Calculated properties

When HgGa4As4S (R3m) is calculated with HSE06 hybrid DFT, the mean atomic volume is 23.4 Å³/atom.